DFT results

Formula & Space group & System & lab value & Theory & Remark & Theoretical E_gap [eV] \\
\hline
Ba2CrTaO6 & Fm-3m & - & - & PBEsol & not the ground state & 0.83 \\
Ti-W-Al compound Ti₃WAl₄ & C2/m & - & - & HSE06 & - & 0.00 \\
FHLa₂SSe & P3m1 & 1/1 SL & - & DD-RSH-CAM & - & 3.11 \\
lithium cyanide & Pmmn & - & - & r²SCAN & - & 4.46 \\
zinc blende Si₀.₅Ge₀.₅ & - & (110) plane strained biaxially by +1% & Si0.5Ge0.5 (alloy, amorphous): optical gap = 1.43 eV (film, hydrogenated a-Si,Ge:H, about 50 at.% Ge, magnetron sputtered, Tauc plot) & TASK & - & 1.03 \\
Sr2P2O7 & C2/m & - & - & LDA & - & 4.72 \\
Ga3In2Bi5 & I-4m2 & - & - & HSE12 & - & 0.00 \\
half-Heusler AsIrTi & - & - & - & MS2 & - & 0.89 \\
NbWRu6Si4 & I4/mmm & at 6 GPa & - & HSE06 & - & 0.00 \\
Al₅GaN₄P₂ & P3m1 & - & - & LDA & - & 0.00 \\
strontium palladium fluoride (SrPdF₆) & Fm3̄m & - & - & evGW0@PBEsol & - & 6.99 \\
barium strontium magnesium arsenide (BaSrMgAs₂) & Cmc2₁ & - & - & TASK & - & 2.05 \\
Mn-Ru-Sn compound MnRu₂Sn & Fm3̄m & - & - & OFR2 & not the ground state & 0.00 \\
B₂NP & R3m & (101̄0) plane strained biaxially by +3% & - & PBE0 & - & 1.45 \\
RbLiCl2 & P4/nmm & +0.8% uniaxial strain along [001] & - & LDA (VWN) & - & 4.47 \\
zinc manganese telluride (ZnMn₃Te₄) & R3m & - & - & r²SCAN+rVV10 & not the ground state & 0.70 \\
ordered HgSe₀.₅Te₀.₅ & R3m & (112̄0) plane strained biaxially by +4.5% & - & HISS & - & 0.00 \\
barium lanthanum oxide (BaLa₂O₄) & Cmcm & - & - & evGW0@PBEsol & - & 4.22 \\
zinc blende mercury telluride & - & - & band gap = 0.0 eV (300 K) & r²SCAN & - & 0.00 \\
ordered Sr₀.₅Ca₀.₅F₂ & P4/mmm & - & - & HSE06 & - & 9.02 \\
rubidium indium telluride (RbInTe₂) & I4/mcm & - & - & HSE06 & - & 1.82 \\
beryllium zinc selenide (Be₄ZnSe₅) & R3m & - & - & HSE06 & - & 3.06 \\
Ba-In compound Ba₅In & P4/mmm & (100) plane strained biaxially by -1.2% & - & HSE12 & - & 0.00 \\
MgNa₂SiTe₄ & I4̄2m & using the Na₂MgSiSe₄ cell parameters & - & LDA+SOC & - & 0.17 \\
copper aluminum ditelluride & Pm & P = 1 GPa & CuAlTe2 (chalcopyrite, I-42d) at ambient pressure: band gap = 2.06 eV (300 K) & HSE06+D3 & doubtful & 1.36 \\
fluorite-type tin dioxide & - & - & SnO2 (phase not stated): band gap = 3.6 eV (bulk, approximate) & r²SCAN & - & 0.84 \\
Ru-Rh-Al compound Ru₂RhAl₃ & Cmmm & - & - & r²SCAN+rVV10 & - & 0.00 \\
GeO₄Ti & Cmmm & - & - & r²SCAN+rVV10 & - & 1.69 \\
CdMg₃S₂Te₂ & Cmm2 & - & - & N12-SX & - & 2.34 \\
platinum monoboride & I4/mmm & - & - & HISS+SOC & - & 0.00 \\
Ge₃In₂O₁₂Rb₂Si & P1 & - & - & HSE06 & - & 4.43 \\
BNb₂Sb & P6₃/mmc & - & - & WC & - & 0.00 \\